* bare, unpassivated (100) MgO, C atom (bonded to 3 H and N; one of 8 alike) of intact adsorbed Ti(NMe2)4, coverage 0.71 × 10¹⁴ cm⁻²: PBEsol ΔSCF on r2SCAN+rVV10 geometries (remark: not checked against measurements) C 1s core-level shift with respect to C bound to 3 H and N in gaseous Ti(NMe2)4 -0.64 eV
* Al(iPr)3 adsorbed on α-cristobalite SiO2(101) with 4.9 single silanols per nm², coverage 0.61 per nm², intact: ωB97M-V//r2SCAN+rVV10 (remark: the same calculation in r2SCAN+rVV10 missed its lab check) ΔE$_{ads}$ (negative means binding) -1.47 eV
* beta-Si3N4 in P63/m, Al on Si's site next to a vacancy of N, charge +1, spin 1/2, on the N site with 3 Si at a mean 1.73 Å, about Cs symmetry, nucleus: N with 3 Si at 1.69 to 1.77 Å, 1.69 Å from the atom with the most spin: PBEsol on HSE06 geometries (remark: this charge is never the stable one) ¹⁴N Fermi contact hyperfine constant 13.5 MHz, ¹⁴N dipolar HFCC A$_{dip}$ (A∥ = A$_{iso}$ + 2A_dip) 2.30 MHz, e²Qq/h (¹⁴N) -1.92 MHz, integrated spin magnetization in the atom's Voronoi volume 0.047 electrons
* In-Ga-Zn oxide (amorphous, 3:1:2 metal atomic ratio), O atom (neighbours Zn at 1.96 Å (which has 5 O), In at 2.19 Å (5 O), In at 2.22 Å (6 O), In at 2.41 Å (5 O); 2.69 Å from the defect) at interstitial H (charge 0; as H on metal; nearest metals In at 2.4 Å, Zn at 2.7 Å, Zn at 2.8 Å, Zn at 3.0 Å and In at 3.1 Å): HSE06 on r2SCAN geometries (remark: a learned potential made the glass; the structure isn't a minimum in HSE06; this form is never the stable one in HSE06) integrated s spin density within the atom's PAW sphere 0.001 electrons, α minus β p-electron population in the atom's PAW sphere 0.045 electrons
* reaction TiCpCl3* → Ti(cyclo[CCHCHCHCH])Cl3* + H* on Si-terminated C54-TiSi2(111) precovered with 8.8 Cl per nm², supercell area of 1.36 nm²: RPBE//rev-vdW-DF2 (remark: the barrier may be too high, as the path starts above the reactants' lowest state; the surface itself rearranges; counts from the reactant's rearranged layer; the top may be too high, as its layer is in a higher form than the reactant's; the search may have missed a lower arrangement of the layer; may include a further rebuilding of the surface) saddle-point energy with respect to the gaseous reactant 3.88 eV, ΔΔE_TS (covered − clean, each vs. gas phase) 2.16 eV
* gas-phase reaction HfCpCl3 + cyclo[NHSiH2NHSiH2] → Hf(NHSiH2NHSiH2(cyclo[CHCHCHCHCH]))Cl3, second reactant: a molecular model of a silazane ring of two Si; surface modeled: silicon nitride: ωB97X-D3(BJ) d(Hf-C) for the reacting bond of reactant 1 2.47 Å, Mayer bond order of the reacting Hf-C bond in the first reactant 1.82, Hirshfeld atomic charge on hafnium in reactant 1 0.56 e
* elemental silicon (Si), rhodium interstitial, global-minimum configuration found for each charge state: DD-r2SCAN lowest eigenvalue of the elastic dipole tensor in charge state 0 (positive for lattice expansion) 0.3 eV, second-largest principal component of the elastic dipole tensor for charge state 0 (positive if the defect expands the lattice) 2.1 eV, largest principal value of the elastic dipole tensor in charge state 0 (positive for lattice expansion) 4.4 eV
* Si at the symmetric tilt GB in hcp Ru with boundary plane (11-22) and tilt axis [1-100], on Ru sites, solute coverage 1.06 atoms/nm²: r²SCAN minimum Si-Ru distance 2.49 Å, Bader charge on the silicon solute 0.38 e, increase in normal expansion over the pure, solute-free grain boundary -0.01 Å
* fcc Al(111) with one adsorbed O atom per cell, 111 Å² surface cell: PBEsol + Boltzmann transport (remark: the same calculation in r2SCAN missed its lab check) degree of diffuse electron scattering, 1 - p (0 when purely specular) 0.623, resistivity increase due to surface scattering times film thickness, per surface, for thick films 5.57 μΩ cm nm, cross section for diffuse scattering per defect 14.8 Å², increase in ρt over the clean surface, normalized to 1 defect per nm² 1.32 μΩ cm nm
* amorphous gallium zinc oxide with an atomic Ga:Zn ratio of 5:1, O atom (bonded to 3 Ga; 3.46 Å from the defect) at an O vacancy holding one H (charge +1; as H on metal; the missing O was bonded to 3 Ga; nearest metals Ga at 1.8 Å, Ga at 2.2 Å, Ga at 2.4 Å, Ga at 3.3 Å and Ga at 3.5 Å): HSE06 on r2SCAN geometries (remark: such values missed their lab check; a learned potential made the glass) ¹⁷O quadrupolar coupling constant C_Q 5.53 MHz
* amorphous InGaZnO$_{4}$ (a-InGaZnO$_{4}$), O atom (bonded to 2 In, 1 Ga and 1 Zn; 3.86 Å from the defect) at interstitial H (charge -1; as H on metal; nearest metals Zn at 1.6 Å, Zn at 1.7 Å, Ga at 2.5 Å, Ga at 2.8 Å and In at 3.5 Å): HSE06 on r2SCAN geometries (remark: such values missed their lab check; a learned potential made the glass; usually not the lowest form at this charge; includes a lasting rearrangement of the glass) ¹⁷O quadrupolar coupling constant C_Q 1.60 MHz
* Mg-doped antipolar orthorhombic Pbca HfO$_{2}$ with 3.12% Mg on the cation sites and 1.56% charge-compensating O vacancies on the O sites, coherent with the (001) plane of the polar phase at 0% biaxial strain, in its own most stable orientation, one SQS supercell (Hf$_{31}$MgO$_{63}$): r2SCAN+rVV10 ECN(Mg) 5.9, mean bond length around Mg 2.131 Å, ECN(Hf) 6.8, mean bond length around Hf 2.133 Å, ECN(O) 3.5, mean bond length around O 2.132 Å
* pseudomorphic Mo monolayer on Ta(110): r2SCAN+rVV10 (remark: the added element's arrangement is assumed) d-band center position of Mo in the first atomic layer, with E$_{F}$ as zero 0.21 eV
* MoO$_{2}$(C$_{2}$H$_{4}$)F* → MoO$_{2}$F* + C$_{2}$H$_{4}$* on Mo(110): optB88-vdW//rev-vdW-DF2 (remark: this method puts whole depositions too far uphill) reaction energy relative to isolated adsorbed species, without coadsorbate interactions -0.22 eV
* AlN(10-10) terminated by Al–NH$_{2}$ and N–H groups (one per surface Al and N, respectively), reaction N-H* + GaMe3 → N-GaMe2* + CH4 (first ligand exchange), cell area 0.93 nm²: transition-state theory on r2SCAN+rVV10 (remark: this method missed its lab check on barriers) decadic logarithm of the unimolecular rate constant (s⁻¹) for reaction of the adsorbed complex at 100 °C -4.4, decadic logarithm of the unimolecular rate constant (s⁻¹) for reaction of the adsorbed complex at 200 °C -0.7, decadic logarithm of the unimolecular rate constant (s⁻¹) for reaction of the adsorbed complex at 300 °C 1.6, decadic logarithm of the unimolecular rate constant (s⁻¹) for reaction of the adsorbed complex at 400 °C 3.3
* an isolated pair of neutral Rb and Ag atoms, lowest electronic state found, spin-unrestricted: scalar-relativistic r2SCAN N↑ − N↓ at 0.8 Å separation 0.00, N↑ − N↓ at 0.9 Å separation 0.00, N↑ − N↓ at 1 Å separation 0.00, N↑ − N↓ at 1.1 Å separation 0.00, N↑ − N↓ at 1.2 Å separation 0.00, N↑ − N↓ at 1.3 Å separation 0.00
* In-Ga-Zn oxide (amorphous, 2:1:1 metal atomic ratio), 11 O atoms (those within 4 Å of the defect) at an O vacancy holding one H (charge -1; as H on metal; the missing O was bonded to 2 Ga and 1 Zn; nearest metals Ga at 1.7 Å, Ga at 1.9 Å, Zn at 2.4 Å, Ga at 2.6 Å and Ga at 3.7 Å): r²SCAN (remark: not checked against measurements; a learned potential made the glass; the structure isn't a minimum in HSE06; metals trap two of the electrons, and in HSE06 such forms are almost never as stable as charge +1; without the cell's charged background, about 0.2 eV higher per unit of positive charge) average initial-state O 1s core-level binding energy shift relative to the same atoms in the defect-free structure 0.00 eV
* a free-standing (001) film of 4 cation layers cut from α-PbO2-type (Pbcn) GeO2, indexed on a 4.3 × 5.3 × 4.8 Å cell, bare: r2SCAN+rVV10 (remark: not checked against measurements; it may have no barrier to the lower form; only metastable; the k-mesh can miss a band edge) average ionization potential of the two surfaces 8.13 eV, E$_{ea}$ averaged over the two sides 6.13 eV, calculated bandgap (counting any surface states) 2.0 eV
* gas-phase reaction FeCpI(CO)2 → FeCp(CO)2 + I: PBE0-D3(BJ) BDE at 298 K 188.4 kJ/mol, ΔS$_{rxn}$ at 298 K and 1 bar 143 J/(mol K)
* diamond-cubic Ge in Fd-3m, Sr on Ge's site, with the pure elements as reservoirs: HSE06 (remark: an unsure finite-size correction; not converged with the cell's size; not checked against measurements) formation energy (charge 0, Fermi level at VBM) 2.50 eV, formation energy (charge -1, Fermi level at VBM) 2.74 eV
* GaSe-type AlS monolayer on a polar α-In$_{2}$Se$_{3}$ monolayer, 2×2 on √3×√3 cells, rotated by 30°, the polar layer strained to fit, the polar layer's dipole towards GaSe-type AlS, which lies on its fourfold side: r2SCAN+rVV10 (remark: not checked against measurements) conduction band offset (GaSe-type AlS's edge minus the polar layer's) 0.239 eV, conduction band edge of GaSe-type AlS relative to the vacuum below the polar layer -5.420 eV
* H loss from C$_{2}$H$_{4}$* to give CH$_{2}$CH* and H* on the Si-terminated (210) facet of TiSi (axis convention b < c < a): rev-vdW-DF2 (remark: not checked against measurements) reaction energy relative to isolated adsorbed species, without coadsorbate interactions -0.16 eV
* gas-phase dissociation Al(O)Me⁺ → AlMe⁺ + O: ωB97M-V//ωB97X-D3(BJ) (remark: not checked against measurements) ΔE of dissociation at 0 K 3.71 eV
* cubic copper (Cu) in Fm-3m, cubic, foreign Mn atom on the (100) crystal face, unreconstructed vicinal (9 -1 1) surface, steps along [011], terrace width 11.4 Å, one Mn per 7.6 Å of step length, Mn substituting for a surface-layer Cu atom in the middle of the terrace: PBEsol z − z(unrelaxed terrace) 0.12 Å, minimum Mn-Cu distance 2.56 Å
* bare, unpassivated (100) TiN, surface Ti atom (bonded to H and 5 N; 0.1 Å above the adsorbate-free surface's top heavy atom) beside reacted tBuCOOH (split into C5H9O2 (on Ti) and H (on Ti)), coverage 0.86 × 10¹⁴ cm⁻²: RPBE ΔSCF on r2SCAN+rVV10 geometries (remark: its lab check passed, but had no case like this; other products may be lower) Ti 2p3/2 binding energy shift relative to the substrate peak 0.19 eV
* hcp Pb in P63/mmc: HSE06 (remark: not checked against measurements; the lattice has imaginary phonons at 295 K in one or more functionals) specific Sharvin conductance, (0001) plane 0.897 ×10¹⁵ S/m², specific Sharvin conductance, (10-10) plane 0.835 ×10¹⁵ S/m², specific Sharvin conductance, (11-20) plane 0.808 ×10¹⁵ S/m², specific Sharvin conductance, (10-11) plane 0.886 ×10¹⁵ S/m², mean ballistic G/A, averaged over all planes 0.876 ×10¹⁵ S/m²
* gas-phase reaction HfI4 + C6H5OH → Hf(OC6H5)I3 + HI, second reactant: a molecular model of a phenolic hydroxyl; surface modeled: an oxidised carbon mask, or a resist: transition-state theory with Eckart tunneling on PBE0-D3(BJ)//ωB97X-D3(BJ) (remark: not checked against measurements) log₁₀ of the second-order rate constant (cm³ molecule⁻¹ s⁻¹) in the infinite-pressure limit at 100 °C -15.8, log₁₀ of the second-order rate constant (cm³ molecule⁻¹ s⁻¹) in the infinite-pressure limit at 200 °C -15.6, log₁₀ of the second-order rate constant (cm³ molecule⁻¹ s⁻¹) in the infinite-pressure limit at 300 °C -15.3, log₁₀ of the second-order rate constant (cm³ molecule⁻¹ s⁻¹) in the infinite-pressure limit at 400 °C -15.2
* bixbyite diindium trioxide, yttrium at the indium position, indium site of point symmetry C2, charge-neutral, defect density 1e20 cm⁻³, 300 K, single-mode relaxation-time approximation: r2SCAN + T-matrix and Boltzmann transport (remark: this method missed its lab check) frequency below which phonons carry 50% of the heat 1.6 THz, MFP at the 50% point of the phonon thermal conductivity accumulation function 130 nm
* Lu-substituted wurtzite GaN (33.3% cation-site substitution), no applied stress, one quasirandom Ga$_{32}$Lu$_{16}$N$_{48}$ supercell, single-domain homogeneous reversal by way of the h-BN-type structure: PBEsol (remark: the same calculation in r2SCAN+rVV10 missed its lab check; real films switch at far lower fields) forward intrinsic coercive field (maximum-slope estimate from the switching path) 20.4 MV/cm, ideal coercive field from the steepest point of the switching energy profile, backward 20.5 MV/cm
* c-ZrO$_{2}$ (111) slab in vacuum (Fm-3m, 5 cation layers), at -3% biaxial strain, bare, held to its symmetry: r2SCAN+rVV10 (remark: the same calculation in HSE06 missed its lab check; keeps its phase only while its symmetry is held; the k-mesh can miss a band edge) IP (bulk VBM, average of both sides) 7.47 eV
* lone Y atom on a substrate-free pristine 1T-PtS$_{2}$ single layer, at the saddle point for penetration through the sheet: r2SCAN+rVV10 energy penalty for distorting the sheet 5.96 eV
* Mg in place of one Co atom in the top plane of the ferromagnetic Co(0001) surface, Mg relaxes off the site: RPBE on rescaled rev-vdW-DF2 geometries (remark: the same calculation in rev-vdW-DF2 missed its lab check on pure metals) substitution energy ΔE$_{sub}$ (Mg source: solid Mg, Co sink: bulk ferromagnetic Co) -0.31 eV, segregation energy ΔE$_{seg}$ referenced to a like site 4.0 Å beneath the surface (negative values favour this site) -1.05 eV